Co$_{4}$Ag$_{3}$Al$_{7}$ (space group P3m1) was studied in SevenNet-l3i5 (machine-learned potential), where its volume equals 15 Å³/atom.

Within DFT (LDA), Mg$_{6}$SeTe$_{5}$ (space group Cmmm) (remark: doubtful: it includes the strain energy of another functional's geometry) is found to have an energy of formation of -0.9 eV/atom.

Within MACE-MPA-0 (machine-learned potential), BiSbS$_{3}$ (space group Pmc2$_{1}$) is found to have a volume of 27 Å³/atom.

SnSi$_{11}$ (space group P$\bar{4}$m2) (biaxially strained by +3% in the (001) plane, cell otherwise fixed) was studied in DFT-PBEsol (remark: without LO-TO splitting), where its top optical phonon equals 464 cm-1.